Formula & System & Method & Remark & Result \\
\hline
C2H5(ads) on Ru(0001) at a preadsorbed TMM coverage of 2.9 nm⁻² & 1.02 nm² cell, tmm: trimethylenemethane & RPBE//rev-vdW-DF2 & the same calculation in rev-vdW-DF2 missed its lab check on clean surfaces & formation energy (against CH4(g) and H2(g)) 2.93 eV; change in adsorption energy from the clean surface (positive if weaker) 1.29 eV \\
CH3CHI on Ir(111) with 2.9 preadsorbed PF3 per nm² & supercell area of 1.03 nm² & rev-vdW-DF2 & this method missed its lab check on clean surfaces; an adsorbed state may be short-lived & formation energy (against CH4(g), HI(g) and H2(g)) 0.65 eV \\